1. Zr$_2$Fe$_3$Ga [#194]: DFT-r2SCAN largest spin moment within a sphere 2.45 μB, best other order less best altermagnet -312 meV per magnetic atom
2. LiEuGdS$_3$ [#12]: DFT-r2SCAN largest spin moment within a sphere 6.97 μB